DFT results

amorphous In-Zn-O with In:Zn = 2:1, O atom (neighbours In at 2.04 Å (which has 5 O), In at 2.10 Å (5 O), In at 2.10 Å (5 O); 3.03 Å from the defect) at an O vacancy (charge +2; the missing O was bonded to 4 In and 1 Zn; nearest metals Zn at 2.3 Å, In at 2.4 Å, In at 2.4 Å, In at 2.5 Å and In at 2.8 Å)
functional: r2SCAN with half a core hole
remark: such values missed their lab check; a learned potential made the glass; includes a lasting rearrangement of the glass
chemical shift of the O K absorption edge onset vs. the same atom with the defect absent: -0.57 eV
O K-edge XAS centroid shift vs. the same atom in the defect-free structure: 0.01 eV

zinc-blende InP (F-43m), point defect Fe_In, lowest-energy structure taken separately for each charge
functional: HSE06
hydrostatic strain-induced shift in formation energy for charge state q = 0 at ΔV/V = -1.5%: -80 meV
hydrostatic strain-induced shift in formation energy for charge state q = 0 at ΔV/V = +1.5%: 76 meV
strain-induced shift in formation energy under -2% in-plane biaxial strain on (001), charge state q = 0: -106 meV
strain-induced shift in formation energy under +2% in-plane biaxial strain on (001), charge state q = 0: 89 meV
formation energy relative to the unstrained crystal at -1% strain under [110] uniaxial stress, defect charge 0: -25 meV
formation energy relative to the unstrained crystal at +1% strain under [110] uniaxial stress, defect charge 0: 23 meV